Computed values

* gallium zinc oxide (amorphous, 1 Ga per 2 Zn), Ga atom (bonded to 4 O; 3.04 Å from the defect) at an O vacancy holding one H (charge -1; as H on metal; the missing O was bonded to 1 Ga and 2 Zn; nearest metals Zn at 1.5 Å, Ga at 1.6 Å, Zn at 1.9 Å, Ga at 3.2 Å and Zn at 3.2 Å): LAK on r2SCAN geometries (remark: such values missed their lab check; a learned potential made the glass; metals trap two of the electrons, and in HSE06 such forms are almost never as stable as charge +1) ⁷¹Ga NMR quadrupolar coupling parameter C_Q 11.5 MHz
* tellurobismuthite (bismuth telluride), rhenium replacing bismuth: r2SCAN+rVV10 with HSE06 band edges (remark: this method missed its lab check) most positive stable charge state 1 e, lowest charge state that is stable 0.00 e
* gaseous CClBrI, name: bromochloroiodomethyl radical: G0W0@ωB97X-D3(BJ)//ωB97X-D3(BJ) (remark: not checked against measurements) EB of occupied level 13 (numbered from the HOMO, degenerate levels grouped) 22.6 eV, EB of occupied level 14 (numbered from the HOMO, degenerate levels grouped) 25.3 eV, EB of occupied level 15 (numbered from the HOMO, degenerate levels grouped) 27.7 eV
* an extra Ta atom in organosilicate glass (SiCOH) with CH2 as a quarter of its bridges, charge +1, mean over cells: r2SCAN+rVV10 on r2SCAN geometries (remark: not checked against measurements; the glass is a bond-switching model; charge or spin leaves the guest in some cells; an electronic state is unsure; a saddle is unconfirmed; a lower path may be missing) energy barrier to migrate 10 Å from the most stable site 4.93 eV
* Ta2AlC (P63/mmc), platinum diffusion via vacancies, substitutional on the Al site, paired with V_Al: PBEsol on r2SCAN geometries (remark: not checked against measurements; activation energies built on it missed their lab check) in-plane migration barrier, (001) plane 0.64 eV, maximum saddle-point energy of the dopant-moving jumps, with the lowest dopant–vacancy pair as zero 0.62 eV
* single interstitial Rh atom in a-Ga2O3, +2 charge state, Fermi level at the middle of the gap, averaged over supercells using the most stable site in each: HSE06 on r2SCAN geometries (remark: not checked against measurements; a learned potential made the glass) dissolution energy with respect to a free Rh atom -4.80 eV
* fcc-Cu(111)/rs-TaN(111)/fcc-Cu(111) with an N-terminated, 7-atomic-layer TaN film, written from the bottom layer up, lattice-matched with 13:9:13 surface cells, strains up to 1.5%, close-packed rows misoriented by 14° at the lower interface and 14° at the upper, upper lead in the same crystal orientation as the lower: LAK + Landauer transport (remark: the same calculation in r2SCAN missed its lab check on sharp joins of pure metals; an idealized interface; a form of nearly equal energy has another resistance; a layer is distorted or partly rebuilt) AR 30.4 fΩ m², average reflection probability R 97.1 %, specific Landauer conductance (per unit area) 0.03193 ×10¹⁵ S/m²
* single Sn atom adsorbed at the B step edge (triangular microfacet) of Ir(111): transition-state theory on RPBE with r2SCAN+rVV10's prefactor (remark: the same calculation in r2SCAN+rVV10 missed its lab check on barriers; only a scale, as the barrier is under 3 kT) hop frequency per pathway on the terrace at 250 °C 1e+11 s⁻¹, hop frequency per pathway on the terrace at 400 °C 1.8e+11 s⁻¹
* indium zinc oxide (amorphous, 1 In per 2 Zn), O atom (bonded to 1 In and 2 Zn; 3.76 Å from the defect) at an O vacancy (charge 0; the missing O was bonded to 5 Zn; nearest metals Zn at 1.7 Å, Zn at 1.8 Å, Zn at 2.0 Å, Zn at 2.1 Å and Zn at 2.5 Å): HSE06 on r2SCAN geometries (remark: such values missed their lab check; a learned potential made the glass; it may ionize in a larger cell) ¹⁷O NMR quadrupolar coupling parameter C_Q 4.35 MHz
* protonolysis reaction SiBr4(g) + CH3C(O)OH(g) → SiBr3OC(CH3)(O)(g) + HBr(g): CCSD(T)//ωB97X-D3(BJ) ΔH_rxn at 298 K -10.5 kJ mol⁻¹
* the aqueous equilibrium [Pd(C2O4)(H2O)2] + C2O4²⁻ ⇌ [Pd(C2O4)2]²⁻ + 2 H2O, ligand, in any protonation state: oxalate: ωB97M-V/C-PCM//B3LYP-D4 with no outer waters (remark: the same calculation in ωB97M-V/SMD missed its lab check) log stability constant (log₁₀ K) at 25 °C 22.7
* fcc Cu(111)/B (12 atoms/nm²)/fcc Cu(111) interface, written bottom/top, close-packed rows ∥, the two leads aligned with each other: r²SCAN (remark: this method missed its lab check; an idealized interface; a lower structure may exist) W_sep at the weakest cut 2.40 J/m2